DFT results

Formula, Symmetry, Method, ⟨V_Bader⟩(Fe) [Å^3], ⟨V_Bader⟩(Co) [Å^3], ⟨V_Bader⟩(Ni) [Å^3]
Co2FeNi3, "P21/m, No. 11", r2SCAN, 10.5, 10.8, 10.9